Calculated properties

potassium hexafluoronickelate(IV) (K₂NiF₆) in Fm-3m / r2SCAN+rVV10 / mean atomic volume 13.9 Å^3/atom